First-principles data

At the ωB97X-D3(BJ) level, the gas-phase ligand exchange In(C2H5)(CH3)2 + Zn(C2H5)2 → In(C2H5)2(CH3) + Zn(C2H5)(CH3) shows a bond length r(In–C) (reactant 1, reacting bond) of 2.15 Å, a Mayer bond index for the In-C bond that reacts in the first reactant of 1.03, a Hirshfeld atomic charge on indium in reactant 1 of 0.59 e, a Zn–C bond length (reacting bond, second reactant) of 1.96 Å, a Mayer bond order in reactant 2 of the Zn–C bond involved in the reaction of 0.97 and a Hirshfeld charge at the Zn center of the second reactant of 0.48 e.